DFT results

Q: What does DFT (PBEsol) give for the band of the C-C stretch of CH3 bonded to C (mixed with the rock of CH3 bonded to C; the lower in wavenumber of 2 such; 4 modes per cell) at the reacting site after the step O-H* + Hf(NEt2)4 → O-Hf(NEt2)3* + HNEt2 on α-cristobalite SiO2(101) with 4.9 single silanols per nm² (1.6 nm² cell) (remark: not checked against measurements; the product may have lower forms; rough, from few k-points)?
A: The integrated IR absorption intensity per cell, summed over both in-plane polarisations is 12 km/mol.